Calculated properties

MgCdSn2As4 (I-4) by r²SCAN+rVV10 → K0 56 GPa
(001)-oriented chalcopyrite BeSnAs2 surface by r2SCAN → surface energy 0.93 J/m^2
Ba3 Ca1 Ir2 O9 (P-3m1, No. 164) by Meep, on r²SCAN → wire-grid PER at 193 nm 42.2 dB, pass-axis transmittance of the wire grid at 193 nm 17 %
C1 Si3 (P-4m2, No. 115) by r²SCAN, Reuss's bound at 300 K → Reuss bulk modulus KR at room temperature (r2SCAN) 128.7 GPa